Simulation summary

Compound; Space group; System; Method; Remark; Result
tetragonal BiNiRhSbSr; P4/nmm; -; r2SCAN; -; volume per atom 22.2 A^3/atom
orthorhombic ordered Rb0.5Na2.5As; Immm; -0.5% (010) biaxial strain; HSE06; -; "theoretical direct gap Eg,dir 0.345 eV; strain energy 0.312 meV per atom; direction-averaged in-plane stress σip (positive for tension) -0.180 GPa"
CdAl4Sb4Se; R3m; +1.2% uniaxial strain along [11-20]; PET-MAD-S 1.6+D3(BJ) (machine-learned potential); -; "strain energy 0.879 meV per atom; σ (uniaxial, tension positive) 0.803 GPa"
rhombohedral C3SiTi8; R-3m; -; AM05; -; near-Fermi-level density of states (DOS, window half-width ≈ 0.4 eV) 0.722 states/eV per atom
orthorhombic MgSe3Sr2; Immm; -; PET-OMat-S (machine-learned potential); -; "Voigt–Reuss–Hill shear modulus 25.78 GPa; Hill Young's modulus EH 64.81 GPa; Hill-averaged Poisson ratio 0.257; polycrystalline longitudinal sound velocity 4.267 km s⁻¹; transverse acoustic velocity vT in polycrystalline form 2.439 km s⁻¹; θD from elastic constants 266.1 K"
trigonal Ag4In3Sn3; P3m1; -; PBEsol; -; volume per atom 23.0 A^3/atom
orthorhombic Al5Ni6Pb; Cmmm; -; PBEsol; without LO-TO splitting; ω_max(Γ) 355 cm⁻¹
tetragonal AlCu3S4; I-42m; -; r2SCAN; -; "a 5.204 angstrom; c 10.56 angstrom; D_calc 4.017 g/cm^3; mean nearest-neighbour distance 2.263 angstrom"
monoclinic BrCa4ClH6; C2/m; uniaxial strain ε = -3% along [010]; PBEsol; -; "hole effective mass (harmonic mean over directions) 0.206 m0; strain energy 3.431 meV per atom; σ (uniaxial, tension positive) -2.377 GPa"
trigonal C8NbSi7; P3m1; -; r2SCAN; -; "reflectance R at λ = 589 nm 25.62 %; optical constant n at 589 nm 3.038; extinction coefficient k at 589 nm 0.181; optical constant n at 193 nm 3.471; extinction coefficient k at 193 nm 1.226"
trigonal Au4Cd3Nb2; P-3m1; -; LDA; -; near-Fermi-level density of states (DOS, window half-width ≈ 0.2 eV) 0.610 states/eV per atom
C18H14O2Se2; P-1; at 1 GPa; optB88-vdW; -; theoretical band-gap energy 0.56 eV
ScPtAgAl; F-43m; on the lattice of ScPtCuAl; HSEsol+SOC; -; "near-Fermi-level density of states (DOS, window half-width ≈ 0.2 eV) 0.342 states/eV per atom; mean magnitude of the group velocity on the Fermi surface 6.903 10⁵ m/s"
orthorhombic InLa3Mg2; Cmmm; -; r2SCAN; -; formation energy -0.32 eV per atom
cubic In5O8Sr; F-43m; -; N12; -; near-Fermi-level density of states (DOS, window half-width ≈ 0.4 eV) 0.095 states/eV per atom
cubic AgF3Mn; Pm-3m; -; LDA; -; "near-Fermi-level density of states (DOS, window half-width ≈ 0.2 eV) 0.214 states/eV per atom; spin polarisation near the Fermi level 69.96 %; maximum local spin moment 3.943 Bohr magnetons; Voigt–Reuss–Hill shear modulus 21.34 GPa; Hill Young's modulus EH 60.19 GPa; C11 166.9 GPa"
tetragonal MoPt7; I4/mmm; -; PBEsol; -; volume per atom 15.0 A^3/atom
monoclinic LuMg2O2P2Y; P2/m; -; HSE06; -; "theoretical direct gap Eg,dir 2.793 eV; median optical transition energy 6.072 eV"
orthorhombic Co6HfSi6TaTi; Fmm2; 15 GPa; r2SCAN; -; "a 5.036 angstrom; b-axis lattice constant 9.403 angstrom; c 15.11 angstrom; D_calc 8.630 g/cm^3; mean nearest-neighbour distance 2.277 angstrom; shortest bond length from Co to its first coordination sphere 2.150 angstrom"
Zr4C3; R-3m; -; PBEsol; -; "C33 285.2 GPa; C44 65.49 GPa; Hill-averaged Poisson ratio 0.246; polycrystalline longitudinal sound velocity 6.746 km s⁻¹; transverse acoustic velocity vT in polycrystalline form 3.914 km s⁻¹; θD from elastic constants 529.9 K"
tetragonal PbY2; P4/nmm; -; LDA; doubtful: the average over energy may be far from the value at the Fermi level itself, and can even change the other way; near-Fermi-level density of states (DOS, window half-width ≈ 0.2 eV) 0.684 states/eV per atom
Ni3N; P6322; +3% biaxial strain in the (10-10) plane, other dimensions held; PBEsol; -; "near-Fermi-level density of states (DOS, window half-width ≈ 0.2 eV) 0.655 states/eV per atom; strain energy 24.54 meV per atom; direction-averaged in-plane stress σip (positive for tension) 12.64 GPa"
Zr4Ir4Si3Ge; Pm; -1.5% uniaxial strain along [100]; HISS; -; theoretical band-gap energy 0.00 eV
trigonal S6Se2VW3; P3m1; -; rVV10; without LO-TO splitting; ω_max(Γ) 409 cm⁻¹
tetragonal CuLi8; I4/mmm; -; PET-OMat-S (machine-learned potential); -; "Voigt–Reuss–Hill shear modulus 7.47 GPa; Hill Young's modulus EH 19.61 GPa; C11 29.61 GPa; C12 7.85 GPa; C13 14.99 GPa; C33 22.63 GPa"
orthorhombic CaS3V; Pnma; -; r²SCAN+rVV10; -; volume per atom 18.8 A^3/atom
trigonal Ge3Hf3NiPt2; P3m1; -; PET-OMat-S+D3(BJ) (machine-learned potential); -; "Voigt–Reuss–Hill shear modulus 66.36 GPa; Hill Young's modulus EH 173.8 GPa; C11 241.4 GPa; C12 110.5 GPa; C13 101.4 GPa; C33 261.0 GPa"
rhombohedral AuF6V; R-3; uniaxial strain ε = +1% along [0001]; M05-2X; -; theoretical direct gap Eg,dir 5.139 eV
monoclinic Cu7Hg3; C2/m; uniaxial strain ε = -1.5% along [001]; r2SCAN; -; "a 13.95 angstrom; b-axis lattice constant 3.987 angstrom; c 5.322 angstrom; D_calc 12.12 g/cm^3; mean nearest-neighbour distance 2.602 angstrom; shortest bond length from Hg to its first coordination sphere 2.590 angstrom"
orthorhombic AlCr5GaMo; Pmm2; +2.4% (001) biaxial strain; rSCAN; -; near-Fermi-level density of states (DOS, window half-width ≈ 0.2 eV) 0.638 states/eV per atom
rhombohedral Ag2GaY4Zn; R-3m; -; r2SCAN; -; bulk modulus K 70 GPa
rhombohedral Ba3O4Pd; R-3c; -; PBEsol; -; near-Fermi-level density of states (DOS, window half-width ≈ 0.4 eV) 0.693 states/eV per atom